Simulation summary

bare Ta(110), surface Ta atom (bonded to 10 Ta, and to F of the adsorbate; level with the adsorbate-free surface's top heavy atom; one of 5 alike) beside reacted ClF3 (split into Cl (on Ta) and 3 × F (on Ta)), coverage 0.81 per nm² / RPBE ΔSCF on r2SCAN+rVV10 geometries (remark: its lab check passed, but had no case like this; other products may be lower) / Ta 4f7/2 core-level binding energy (CLBE, Fermi-level reference, aligned to one measured peak) 22.11 eV / E_B(Ta 4f7/2) − E_B(substrate Ta 4f7/2) 0.55 eV
bare cubic TaN(100), distorted, surface Ta atom (bonded to 5 N, and to I of the adsorbate; 0.5 Å below the adsorbate-free surface's top heavy atom; one of 4 alike) beside intact adsorbed HfI4, coverage 0.65 per nm² / PBEsol ΔSCF on r2SCAN+rVV10 geometries (remark: its lab check passed, but had no case like this; the thin slab distorts; the surface is metastable, as it has a lower form; the slab is probably too thin, so it may be 0.4 eV off; its calibration, in a metal, may not carry over) / Ta 4f7/2 core-level binding energy (CLBE, Fermi-level reference, aligned to one measured peak) 23.68 eV
(001)-oriented monoclinic ZrO2 after surface hydroxylation (7.5 × 10¹⁴ OH/cm² in bridging sites), Ta atom (in C8H24N4Ta; bonded to 4 N, and to 2 O of the surface) of the adsorbed product of the step O-H* + Ta(NMe2)5 → O-Ta(NMe2)4* + HNMe2, coverage 0.93 per nm² / HSE06 ΔSCF on r2SCAN+rVV10 geometries (remark: its lab check passed, but had no case like this; its calibration, in a metal, may not carry over; the product may have lower forms; less sure for a transition metal in a compound) / Ta 4f7/2 core ionization energy (relative to the vacuum level of the surface with no adsorbate, calibrated using one experimental peak) 30.13 eV
bare (110)-oriented tungsten surface, Ta atom (bonded to 5 N, and to 3 W of the surface) of intact adsorbed Ta(NMe2)5, coverage 0.88 per nm² / PBEsol ΔSCF on r2SCAN+rVV10 geometries (remark: its lab check passed, but had no case like this; partly dissociated, with a bond stretched by over 18%; its calibration, in a metal, may not carry over; at best metastable, as a reacted form is lower; less sure for a transition metal in a compound) / Ta 4f7/2 core-level binding energy (CLBE, Fermi-level reference, aligned to one measured peak) 23.61 eV
amorphous Ta2O5 with 4.7 OH groups/nm², surface Ta atom (bonded to 5 O, and to Cl of the adsorbate; 1.9 Å below the adsorbate-free surface's top heavy atom) beside intact adsorbed HfCl4, coverage 0.79 per nm² / HSE06 ΔSCF on r2SCAN+rVV10 geometries (remark: its lab check passed, but had no case like this; one small patch, and a learned potential made the glass; the surface is metastable, as it has a lower form; its calibration, in a metal, may not carry over; less sure for a transition metal in a compound) / Ta 4f7/2 core ionization energy (relative to the vacuum level of the surface with no adsorbate, calibrated using one experimental peak) 31.13 eV
hydroxylated hexagonal La2O3(0001) (10.0 OH/nm²), Ta atom (in C6H18N3Ta; bonded to 3 N, and to 3 O of the surface) of the adsorbed product of the step O-H* + O-Ta(NMe2)4* → (O)2Ta(NMe2)3* + HNMe2 (earlier: Ta(NMe2)5 binds at O-H and loses NMe2 as HNMe2), coverage 0.83 per nm² / PBEsol ΔSCF on r2SCAN+rVV10 geometries (remark: its lab check passed, but had no case like this; one of several forms of this termination; the surface is metastable, as it has a lower form; its calibration, in a metal, may not carry over; the product may have lower forms; a little less sure, as it converged slowly; less sure for a transition metal in a compound) / Ta 4f7/2 core ionization energy (relative to the vacuum level of the surface with no adsorbate, calibrated using one experimental peak) 27.65 eV
β-Si3N4 (0001) facet functionalized with NH2 at 6.0/nm² and NH at 6.0/nm², Ta atom (in a molecule with no bond to the surface; bonded to 4 N) of intact adsorbed Ta(NtBu)(NEt2)3, coverage 0.67 per nm² / PBEsol ΔSCF on r2SCAN+rVV10 geometries (remark: its lab check passed, but had no case like this; its calibration, in a metal, may not carry over; less sure for a transition metal in a compound) / Ta 4f7/2 core ionization energy (relative to the vacuum level of the surface with no adsorbate, calibrated using one experimental peak) 27.85 eV
Si0.5Ge0.5(100)-(2×1), with one H on each dimer atom, Ta atom (bonded to H and 5 Cl) of intact adsorbed TaCl5, coverage 0.82 per nm² / PBEsol ΔSCF on r2SCAN+rVV10 geometries (remark: its lab check passed, but had no case like this; one random arrangement of the alloy; its calibration, in a metal, may not carry over; less sure, as electrons probably drifted into a level that the hole pulls down; less sure for a transition metal in a compound) / Ta 4f7/2 core ionization energy (relative to the vacuum level of the surface with no adsorbate, calibrated using one experimental peak) 30.84 eV
clean Si(100)-p(2×2) with buckled dimers, Ta atom (bonded to 4 N, and to Si of the surface) of intact adsorbed Ta(NtBu)(NEt2)3, coverage 0.42 per nm² / HSE06 ΔSCF on r2SCAN+rVV10 geometries (remark: its lab check passed, but had no case like this; its calibration, in a metal, may not carry over; at best metastable, as a reacted form is lower; less sure, as electrons probably drifted into a level that the hole pulls down; less sure for a transition metal in a compound) / Ta 4f7/2 core ionization energy (relative to the vacuum level of the surface with no adsorbate, calibrated using one experimental peak) 29.46 eV
bare Ge(100), with buckled dimers (p(2×2)), Ta atom (bonded to 5 Cl, and to Ge of the surface) of intact adsorbed TaCl5, coverage 0.78 per nm² / PBEsol ΔSCF on r2SCAN+rVV10 geometries (remark: its lab check passed, but had no case like this; its calibration, in a metal, may not carry over; less sure, as electrons probably drifted into a level that the hole pulls down; less sure for a transition metal in a compound) / Ta 4f7/2 core ionization energy (relative to the vacuum level of the surface with no adsorbate, calibrated using one experimental peak) 30.11 eV